Cr3Si-type AlMo3 / DFT-PBE (remark: without LO-TO splitting) / highest phonon wavenumber at q = 0 (without LO–TO splitting): 341 1/cm
FeMgO2 (space group R-3m, No. 166), (0001) plane strained biaxially by +1.6% / PET-OMat-S (machine-learned potential) / mean atomic volume: 10.3 Å³/atom
Cd2SSe (space group P3m1, No. 156) / DFT-HSE06 / calculated band gap: 1.80 eV
InCd3PAs2 (space group P-6m2, No. 187) / RPBE / mean atomic volume: 27.2 Å³/atom
pyrite-type MgF2 / DFT-PBE (remark: doubtful) / direction-averaged hole mass m_h (harmonic mean): 3.051 m_e
Al2FeCrGe2 (space group P-4m2, No. 115), (100) plane strained biaxially by +3%, remaining dimensions unchanged / DFT-PBEsol / magnetic moment per atom: 0.50 μB/atom
Cs4I3Br (space group Im-3m, No. 229), 6 GPa / DFT-PBE (remark: without LO-TO splitting) / highest phonon wavenumber at q = 0 (without LO–TO splitting): 119 1/cm
AlCsH4 (space group I-4m2, No. 119) / PET-MAD-S 1.6 (machine-learned potential) / formation energy per atom: -0.23 eV atom⁻¹; vs measured: AlCsH4 (phase not stated): formation enthalpy -165 kJ/mol, or -0.285 eV/atom (298 K)
Zn5S4Se (space group R3m, No. 160) / DFT-PBEsol / lattice constant a: 3.825 Å / lattice constant c: 46.99 Å / calculated density: 4.467 g cm⁻³ / mean nearest-neighbour distance: 2.331 Å / shortest center-to-vertex distance in the Se coordination polyhedron: 2.395 Å / d_max from Se to its first coordination shell: 2.436 Å
trigonal Se (space group P3221, No. 154), under +2.25% shear between [1-100] and [0001] / PBE+D3(BJ) / calculated band gap: 0.39 eV; vs measured: unstrained Se (hexagonal, P3121): band gap 1.74 eV (300 K, direct)
Pb3ZrTi2O9 (space group P4mm) / r2SCAN0 / calculated E_g^dir: 4.974 eV
GeHf2O6 (space group C222, No. 21), 1 GPa / SevenNet-0 (machine-learned potential) / mean atomic volume: 21.9 Å³/atom